At the HSE06 on r²SCAN geometries level, an O atom (neighbours Zn at 1.83 Å (which has 3 O), Zn at 1.89 Å (4 O), Zn at 1.94 Å (4 O), Zn at 2.25 Å (5 O); 2.66 Å from the defect) at interstitial H (charge 0; as H on metal; nearest metals Zn at 1.7 Å, Zn at 1.8 Å, Zn at 3.0 Å, Zn at 3.1 Å and Zn at 3.3 Å) in amorphous oxide of Ga and Zn in the atomic ratio 1:5 (remark: a learned potential made the glass; this form is never the stable one in HSE06) shows a ¹⁷O isotropic hyperfine coupling constant of -12.5 MHz, a principal ¹⁷O HFCC (smallest in magnitude) of 15.6 MHz, an intermediate-magnitude principal component of the oxygen-17 hyperfine interaction of 15.9 MHz and a ¹⁷O hyperfine tensor eigenvalue of greatest magnitude of -69.1 MHz.
According to LAK on r²SCAN geometries, an O atom (neighbours Ga at 1.84 Å (which has 3 O), Ga at 1.88 Å (4 O), In at 2.20 Å (5 O); 2.05 Å from the defect) at an O vacancy (charge +1; the missing O was bonded to 1 In and 2 Ga; nearest metals Ga at 1.5 Å, Ga at 2.0 Å, In at 2.5 Å, Ga at 3.3 Å and Ga at 3.6 Å) in amorphous oxide of In and Ga in the atomic ratio 1:5 (remark: not checked against measurements; a learned potential made the glass; this form is never the stable one in HSE06) has a ¹⁷O isotropic hyperfine coupling constant of -62.7 MHz, a principal ¹⁷O HFCC (smallest in magnitude) of -47.6 MHz, an intermediate-magnitude principal component of the oxygen-17 hyperfine interaction of -48.5 MHz and a ¹⁷O hyperfine tensor eigenvalue of greatest magnitude of -92.1 MHz.
According to HSE06 on r²SCAN geometries, an O atom (neighbours Ga at 1.86 Å (which has 4 O), Ga at 1.95 Å (4 O), Ga at 2.02 Å (4 O); 2.91 Å from the defect) at an O vacancy (charge +1; the missing O was bonded to 2 Ga and 1 Zn; nearest metals Ga at 1.8 Å, Ga at 2.1 Å, Zn at 2.4 Å, Ga at 2.8 Å and Ga at 3.2 Å) in amorphous Ga-Zn oxide (Ga:Zn = 5:1) (remark: not checked against measurements; a learned potential made the glass; this form is never the stable one in HSE06) has a ¹⁷O isotropic hyperfine coupling constant of -152 MHz, a principal ¹⁷O HFCC (smallest in magnitude) of -143 MHz, an intermediate-magnitude principal component of the oxygen-17 hyperfine interaction of -144 MHz and a ¹⁷O hyperfine tensor eigenvalue of greatest magnitude of -168 MHz.
According to DFT-r2SCAN, an O atom (neighbours Ga at 1.87 Å (which has 4 O), Ga at 1.88 Å (3 O), Ga at 2.10 Å (6 O); 2.67 Å from the defect) at an O vacancy (charge +1; the missing O was bonded to 2 In and 2 Ga; nearest metals Ga at 1.8 Å, In at 2.5 Å, Ga at 2.6 Å, In at 2.8 Å and Ga at 3.4 Å) in amorphous oxide of In and Ga in the atomic ratio 2:1 (remark: not checked against measurements; a learned potential made the glass; it may ionize in a larger cell; this form is never the stable one in HSE06) has a ¹⁷O isotropic hyperfine coupling constant of -84.0 MHz, a principal ¹⁷O HFCC (smallest in magnitude) of -72.0 MHz, an intermediate-magnitude principal component of the oxygen-17 hyperfine interaction of -72.0 MHz and a ¹⁷O hyperfine tensor eigenvalue of greatest magnitude of -108 MHz.